First-principles data

Task: estimate the PBEsol result for orthorhombic lanthanum dititanate in Cmc21, #36 (under biaxial strain of -1% in the (010) plane).
Answer: longest distance from La to its first shell of neighbours 3.017 Å and strain normal to the (010) plane 0.784 %

Q: What does PET-OMAD-S (machine-learned potential) give for hexagonal tungsten(VI) sulfide (WS3) in P6/mmm, #191?
A: The bulk modulus is 76 GPa.

Task: estimate the PBEsol result for SrIrCd4 in Pmma.
Answer: volume 23 Å³/atom

Task: estimate the LDA result for NiTe2 in P63/mmc (remark: doubtful: it includes the strain energy of another functional's geometry).
Answer: energy relative to the Pa-3 structure 84.84 meV/atom

Q: What does PBEsol give for wurtzite SiGe (under biaxial strain of +2.4% in the (11-20) plane)?
A: The lowest optical phonon at the zone centre (negative if imaginary) is 70.74 cm⁻¹.

Q: What does LDA give for SiSn in Cm?
A: The energy of formation is 0.1 eV/atom.

Q: What does PBE give for orthorhombic TaWO4 in Pmn21, #31?
A: The density of states within about 0.4 eV of the Fermi level is 0.384 states/eV per atom.

Q: What does PBEsol give for trigonal In4SbAs3 in P3m1, #156 (under biaxial strain of +0.8% in the (0001) plane)?
A: The energy relative to the unstrained cell is 1.144 meV/atom and the mean in-plane stress, positive in tension is 0.781 GPa.

Task: estimate the PET-OMAD-S (machine-learned potential) result for InBGaAl2P5 in R3m.
Answer: volume 19 Å³/atom

Q: What does PBE+U give for BaLaVO4 in I4mm?
A: The lattice constant a is 3.970 Å and the lattice constant c is 13.13 Å.

Q: What does LAK give for SiC in P-6m2?
A: The mean electron mass is 0.45 m_e.
When SiC (alpha, wurtzite, P63mc) is measured, the electron mass is 0.6 m_e (300 K).

Task: estimate the Stillinger-Weber (force field) result for Cd2SSe in P-4m2 (-1.2% biaxial strain in the (001) plane).
Answer: energy relative to the unstrained cell 2.554 meV/atom and mean in-plane stress, positive in tension -1.317 GPa

Q: What does PBE0 give for HfSi2O6 in C222 (-2.4% biaxial strain in the (100) plane)?
A: The theoretical smallest direct gap is 7.591 eV.

Task: estimate the MACE-MPA-0 (machine-learned potential) result for tetragonal Ba2ZrTiO6 in P4/mmm, #123 (under biaxial strain of -0.75% in the (001) plane).
Answer: volume 14 Å³/atom

Task: estimate the RPBE result for tetragonal Fe3Co2Ni in P4/mmm, #123.
Answer: density of states within about 0.2 eV of the Fermi level 0.852 states/eV per atom, spin polarisation near the Fermi level -70.29 % and largest spin moment on one atom 2.813 μB

Task: estimate the LDA result for GaBBi2 in P3m1.
Answer: energy of formation 0.6 eV/atom

Q: What does LDA give for β-trimagnesium diarsenide in P-3m1, #164?
A: The bulk modulus is 60 GPa.

Task: estimate the PBEsol result for Pt3PdGe2Si2 in Pm.
Answer: lattice constant a 5.699 Å, lattice constant b 3.595 Å, lattice constant c 6.022 Å, density 12.02 g/cm³, mean distance to the nearest neighbour 2.452 Å and β of the conventional cell 90.07 °

Q: What does LDA give for trigonal Ga2AlAs3 in P3m1, #156 (in the Ga2AlP3 lattice)?
A: The hole mass (harmonic mean over directions) is 0.175 m_e.

Q: What does MACE-MPA-0 (machine-learned potential) give for tetragonal HfSnS4 in I-4, #82?
A: The elastic constant C44 is 4.45 GPa, the Poisson's ratio (Hill average) is 0.185, the longitudinal speed of sound in a polycrystal is 1.823 km/s, the transverse speed of sound in a polycrystal is 1.133 km/s and the elastic Debye temperature is 116.9 K.

Task: estimate the PET-OMat-S (machine-learned potential) result for monoclinic Sr4SbNbS8 in C2/m, #12.
Answer: bulk modulus 49 GPa

Q: What does PBE+U give for Na3Cr6Ag2O12 in P-1?
A: The net moment is 0.7 μB/atom.

Q: What does rev-vdW-DF2 give for monoclinic Sn4SSe2Te in Pm, #6?
A: The volume is 28 Å³/atom.

Q: What does PET-OMat-S (machine-learned potential) give for AgCuNiBi in F-43m (remark: without LO-TO splitting)?
A: The top optical phonon is 133 cm-1.